DFT results

According to RPBE//rev-vdW-DF2, the CHC/NiSi(010) adlayer (Ni/Si-terminated substrate, axes b < a < c) (1.16 nm² of surface per periodic cell) (remark: not checked against measurements; the surface itself rearranges) has an average formation energy per adsorbed species at 1.7 per square nanometre, relative to CH4 and H2 in the gas phase of 3.25 eV, an average formation energy per adsorbed species at 3.5 per square nanometre, relative to CH4 and H2 in the gas phase of 3.26 eV, an average formation energy per adsorbed species at 4.3 per square nanometre, relative to CH4 and H2 in the gas phase of 3.45 eV, an average formation energy per adsorbed species at 6.1 per square nanometre, relative to CH4 and H2 in the gas phase of 3.69 eV, an average formation energy per adsorbed species at 6.9 per square nanometre, relative to CH4 and H2 in the gas phase of 3.76 eV and an average formation energy per adsorbed species at 8.7 per square nanometre, relative to CH4 and H2 in the gas phase of 4.03 eV.
At the harmonic transition-state theory on rev-vdW-DF2 level, the elementary step CCHNHC* + * → CCHNC* + H* on Ni(111) (remark: this method missed its lab check on barriers) shows a log₁₀ of the forward rate constant k_f (s⁻¹) at 200 °C of -0.5, a log₁₀ of the forward rate constant k_f (s⁻¹) at 300 °C of 1.9, a log₁₀ of the forward rate constant k_f (s⁻¹) at 400 °C of 3.6 and a log10 k_b (s⁻¹ per site, unit coverages) at 300 °C of 1.1.
At the CCSD(T)//ωB97X-D3(BJ) level, gaseous CdI (name: cadmium monoiodide) (remark: not checked against measurements; probably a little low, as the bonds to iodine come out too short) shows a vertical electron affinity of 2.14 eV and a VDE of the anion of 2.73 eV.
According to r2SCAN meta-GGA, an O atom (bonded to 3 In and 1 Zn; 3.50 Å from the defect) at interstitial H (charge -1; as a hydroxyl; nearest metals In at 2.6 Å, In at 2.6 Å, In at 2.6 Å, In at 2.7 Å and In at 3.4 Å) in amorphous 10:1:1 indium-gallium-zinc oxide (remark: not checked against measurements; a learned potential made the glass; it may ionize in a larger cell; metals trap two of the electrons, and in HSE06 such forms are almost never as stable as charge +1; without the cell's charged background, about 0.2 eV higher per unit of positive charge; with the core hole its sign may differ) has an O 1s binding energy shift in the initial-state approximation, relative to the O mean in the pristine film of -0.17 eV and an initial-state O 1s core-level binding energy shift relative to the same atom in the defect-free structure of -0.04 eV.